HSE06@PBE run on HfZrS4 in Pmmn finished: theoretical minimum vertical band gap = 1.762 eV